crystal	space group	system	method	remark	result
CaHf3N4	P63/mmc	Nb substituting for Ca, 1 in 6	PBEsol	-	D(E) averaged from about 0.4 eV below to about 0.4 eV above E_F 0.251 states/eV per atom
WMo5Al2	P-4m2	neutral W vacancy, 32-atom cell	HSE06	-	D(E) averaged from about 0.4 eV below to about 0.4 eV above E_F 0.410 states/eV per atom
monoclinic C₅Mo₂Ta₄	C2	-	PBEsol	-	D(E) averaged from about 0.4 eV below to about 0.4 eV above E_F 0.384 states/eV per atom; E_mix (ref. Mo₆C₅ and Ta₆C₅, both C2/m) -11.35 meV/atom
tetragonal Al₂GaY	P4/mmm	-	r2SCAN+SOC	-	D(E) averaged from about 0.4 eV below to about 0.4 eV above E_F 0.315 states/eV per atom
hexagonal Ag₁₅Pd	P-6m2	V_Ag⁰ center (site 1 of 5), supercell size: 32 atoms	PBEsol	-	D(E) averaged from about 0.4 eV below to about 0.4 eV above E_F 0.307 states/eV per atom
Cu3Au-type Cu₃Pd	-	Lu_Pd center, sublattice concentration 1/8	HSE06	-	D(E) averaged from about 0.4 eV below to about 0.4 eV above E_F 0.245 states/eV per atom
orthorhombic Al₂CV₆	Immm	-	SG4	-	D(E) averaged from about 0.4 eV below to about 0.4 eV above E_F 0.769 states/eV per atom
tetragonal Al₂NiRu₂Ti	P4mm	Mo_Ti center, sublattice concentration 1/4	vdW-DF-cx	-	D(E) averaged from about 0.4 eV below to about 0.4 eV above E_F 0.561 states/eV per atom
A15 IrMo₃	-	Hf_Mo center, 16.7% Hf-doped	r²SCAN	-	D(E) averaged from about 0.4 eV below to about 0.4 eV above E_F 0.946 states/eV per atom
trigonal AgAl₆Cu₃	P3m1	In_Al center (site 4 of 6), sublattice concentration 1/24	r2SCAN+SOC	-	D(E) averaged from about 0.4 eV below to about 0.4 eV above E_F 0.246 states/eV per atom
Y4ZrSi3	P-31m	V substituting for Zr, 1 in 4	rVV10	-	D(E) averaged from about 0.4 eV below to about 0.4 eV above E_F 0.748 states/eV per atom; near-E_F spin polarization -3.90 %; total spin moment per cell 1.183 Bohr magnetons; largest local magnetic moment (spin contribution) 1.289 Bohr magnetons
tetragonal AuTi	P4/mmm	Ta_Ti center, sublattice concentration 1/16	BEEF-vdW	-	D(E) averaged from about 0.4 eV below to about 0.4 eV above E_F 1.220 states/eV per atom
In3AsSb2	Cm	-	HSE06	-	D(E) averaged from about 0.4 eV below to about 0.4 eV above E_F 0.293 states/eV per atom
rhombohedral BaNi₄O₈	R-3m	Mg_Ni center (site 2 of 2), sublattice concentration 1/8	r2SCAN+rVV10	-	D(E) averaged from about 0.4 eV below to about 0.4 eV above E_F 0.279 states/eV per atom; near-E_F spin polarization 30.43 %; total spin moment per cell 1.976 Bohr magnetons
hexagonal Ca₃CoIn₃Sn₂	P-62m	-	HSE12s	-	D(E) averaged from about 0.4 eV below to about 0.4 eV above E_F 0.318 states/eV per atom
Co3NiS8	C2/m	-	rVV10	-	D(E) averaged from about 0.4 eV below to about 0.4 eV above E_F 0.711 states/eV per atom
orthorhombic GeHf₃Ru₄	Pmmm	-	TM	-	D(E) averaged from about 0.4 eV below to about 0.4 eV above E_F 0.246 states/eV per atom
rhombohedral Hf₄N₇Ti₃	R3m	O_N center (site 7 of 7), 4.76% O-doped	PBEsol	-	D(E) averaged from about 0.4 eV below to about 0.4 eV above E_F 0.362 states/eV per atom
rhombohedral CoIrZr₂	R-3m	V_Ir⁰ center, supercell size: 32 atoms	PBEsol	-	D(E) averaged from about 0.4 eV below to about 0.4 eV above E_F 0.776 states/eV per atom; total spin moment per cell 0.000 Bohr magnetons; largest local magnetic moment (spin contribution) 1.243 Bohr magnetons
orthorhombic AlRu₆Zr₅	Immm	V_Zr⁰ center (site 1 of 3), supercell size: 24 atoms	PBEsol	-	D(E) averaged from about 0.4 eV below to about 0.4 eV above E_F 0.545 states/eV per atom
tetragonal Au₃PdZr₂	P4mm	Cd_Pd center, sublattice concentration 1/4	PBEsol	-	D(E) averaged from about 0.4 eV below to about 0.4 eV above E_F 0.476 states/eV per atom
W3GeSi5	Fmm2	Bi substituting for Si (next to 1 Ge, 4 Si and 5 W), 1 in 15	HSE06	-	D(E) averaged from about 0.4 eV below to about 0.4 eV above E_F 0.132 states/eV per atom
orthorhombic Au₄IrRhZn₁₀	Cmmm	-	r²SCAN	-	D(E) averaged from about 0.4 eV below to about 0.4 eV above E_F 0.262 states/eV per atom
infinite-layer CaCuO₂	-	W_Ca center, 12.5% W-doped	BEEF-vdW	-	D(E) averaged from about 0.4 eV below to about 0.4 eV above E_F 0.312 states/eV per atom
La3Pt2Pd2Ge4	Immm	neutral La vacancy (14-fold site), 33-atom cell	r2SCAN+SOC	-	D(E) averaged from about 0.4 eV below to about 0.4 eV above E_F 0.588 states/eV per atom
hexagonal ordered TaSe₁.₅Te₀.₅	P-6m2	Oᵢ⁰ center, supercell size: 36 atoms	rev-vdW-DF2	doubtful: the cells may differ in a second way, such as a distortion that only some of them made, so their differences needn't come from the stated change	D(E) averaged from about 0.4 eV below to about 0.4 eV above E_F 0.671 states/eV per atom
monoclinic CSi₂	Cm	N_C center (site 3 of 4), 12.5% N-doped	LDA	-	D(E) averaged from about 0.4 eV below to about 0.4 eV above E_F 0.137 states/eV per atom
WPt2Ni2	C2/m	neutral W vacancy, 30-atom cell	HSEsol	-	D(E) averaged from about 0.4 eV below to about 0.4 eV above E_F 0.635 states/eV per atom
orthorhombic In₃PdTi₂Zr₁₀	Pmm2	two widely spaced dopants	HSE06	-	D(E) averaged from about 0.4 eV below to about 0.4 eV above E_F 0.842 states/eV per atom
tetragonal CrCu₄Se₄	I-42m	-	PBEsol	-	D(E) averaged from about 0.4 eV below to about 0.4 eV above E_F 0.440 states/eV per atom; near-E_F spin polarization 90.75 %; largest local magnetic moment (spin contribution) 2.307 Bohr magnetons
tetragonal Ir₄Re	I4/m	-	LDA	-	D(E) averaged from about 0.4 eV below to about 0.4 eV above E_F 0.875 states/eV per atom
tetragonal MoSnW	I4/mmm	Mn_Mo center, sublattice concentration 1/10	HSE06	-	D(E) averaged from about 0.4 eV below to about 0.4 eV above E_F 0.298 states/eV per atom